| Crystal | Space group | System | Functional | Result |
|---|---|---|---|---|
| Sn12GeSiO16 | P3m1 | neutral O vacancy (site 6 of 8), 30-atom cell | evGW0@r2SCAN | theoretical widest gap in the density of states around E_F 1.791 eV; theoretical gap between the highest occupied and lowest unoccupied levels 1.791 eV |
| BaCo2P2O8 | P-3 | neutral P vacancy, 39-atom cell | LDA+U | total spin moment m_s of the cell 23 Bohr magnetons; largest local magnetic moment (spin contribution) 3.030 Bohr magnetons |
| Cd₃Zn₂S₂Te₃ | Cm | neutral interstitial H (Hᵢ), 30-atom cell | r2SCAN | largest displacement magnitude among host-lattice atoms 0.639 Å |
| C40 TiSi2 | P6222 | Cd substituting for Si, 5.56% Cd | AM05 | electronic density of states near the Fermi level (within about 0.4 eV) 0.515 states/eV per atom |